DFT results

At the r2SCAN level, Ca on Hf's site next to N on O's site in monoclinic HfO2 [P21/c] (charge +3, at a 3-fold site of O, C1 symmetry, atom: the defect's N, with 3 O and 3 Hf as neighbours) (remark: the structure may be metastable in r2SCAN) shows a maximum eigenvalue of the atom's 3×3 on-site Hessian block (all other atoms frozen) of 37.7 eV/Å², an on-site force constant along the intermediate principal axis (all other atoms fixed) of 26.4 eV/Å² and a self-force constant along the softest principal axis with the rest of the lattice frozen of 19.8 eV/Å².